DFT results

r²SCAN+rVV10 gives cubic SrGe2S5 in Fd-3m a net magnetic moment μ of 0.00 μB per atom.

GGA-PBEsol predicts that rhombohedral LiPtH2 in R-3m has a net magnetic moment μ of 0.00 μB per atom.

r²SCAN+rVV10 predicts that orthorhombic RbCaI3 in Pnma has a net magnetic moment μ of 0.00 μB per atom.

r²SCAN+rVV10 predicts that monoclinic LiSi5BO12 in P21 has a net magnetic moment μ of 0.00 μB per atom.

GGA-PBE gives hexagonal LaBeSi in P-6m2 a net magnetic moment μ of 0.16 μB per atom.

r²SCAN+rVV10 gives orthorhombic Ta3WBC3 in Cmcm a net magnetic moment μ of 0.00 μB per atom.

r²SCAN+rVV10 gives orthorhombic HfGeTe4 in Cmc21 a net magnetic moment μ of 0.00 μB per atom.

r²SCAN+rVV10 predicts that tetragonal KCuZnS2 in I-4m2 has a net magnetic moment μ of 0.00 μB per atom.

rev-vdW-DF2 predicts that orthorhombic ordered Sr0.5Ca0.5CuO2 in Amm2 has a net magnetic moment μ of 0.00 μB per atom.

r²SCAN gives cubic TaVRe2 in Fm-3m a net magnetic moment μ of 0.00 μB per atom.

r²SCAN+D4 predicts that ZrTiCl4 in P-6m2 has a net magnetic moment μ of 0.00 μB per atom.

r²SCAN+rVV10 gives orthorhombic MgO2 in Pnnm a net magnetic moment μ of 0.00 μB per atom.

r²SCAN gives cubic Tc2OsZn in Fm-3m (remark: the magnetic order is undecided) a net magnetic moment μ of 0.00 μB per atom.

r²SCAN gives tetragonal Cu2TlIn6Bi in P4mm a net magnetic moment μ of 0.00 μB per atom.

r²SCAN+rVV10 predicts that orthorhombic Ba3TeO4Br2 in Amm2 has a net magnetic moment μ of 0.00 μB per atom.

r²SCAN+rVV10 predicts that IF7 in Pmn21 has a net magnetic moment μ of 0.00 μB per atom.

r²SCAN+rVV10 predicts that cubic LiSr2CuH6 in Pm-3m has a net magnetic moment μ of 0.00 μB per atom.

r²SCAN+rVV10 predicts that tetragonal Th2O3Se in P4/nmm has a net magnetic moment μ of 0.00 μB per atom.

r²SCAN+rVV10 gives AgSH in R3m a net magnetic moment μ of 0.00 μB per atom.

r²SCAN gives LiB2C2 in Pmm2 a net magnetic moment μ of 0.00 μB per atom.

GGA-PBEsol gives rhombohedral ordered Sr0.5Ca0.5ZrO3 in R3 a net magnetic moment μ of 0.00 μB per atom.

r²SCAN+rVV10 predicts that orthorhombic RbSrBi in Pnma has a net magnetic moment μ of 0.00 μB per atom.

GGA-PBE gives cubic Rb2Au4Pb in F-43m a net magnetic moment μ of 0.00 μB per atom.

r²SCAN+rVV10 gives orthorhombic ordered Ba2Hg0.5Zn0.5As2 in I222 a net magnetic moment μ of 0.00 μB per atom.

r²SCAN+rVV10 predicts that TlInS2-III in P63/mmc has a net magnetic moment μ of 0.00 μB per atom.

r²SCAN+rVV10 gives rhombohedral Rb2K2CdP2 in R-3m a net magnetic moment μ of 0.00 μB per atom.

r²SCAN+rVV10 gives orthorhombic YZn2 in Imma a net magnetic moment μ of 0.00 μB per atom.

r²SCAN predicts that ScZnH in P4/mmm has a net magnetic moment μ of 0.00 μB per atom.

r²SCAN+rVV10 gives hexagonal Sr3PtZn2Ge3 in P-6m2 (remark: the magnetic order is undecided) a net magnetic moment μ of 0.00 μB per atom.

r²SCAN+rVV10 gives cubic Cs2AgGaCl6 in Fm-3m a net magnetic moment μ of 0.00 μB per atom.

rev-vdW-DF2 predicts that monoclinic ordered GaI0.5Cl3.5 in C2 has a net magnetic moment μ of 0.00 μB per atom.

r²SCAN+rVV10 predicts that orthorhombic Hg3Ga2Te5I2 in Amm2 has a net magnetic moment μ of 0.00 μB per atom.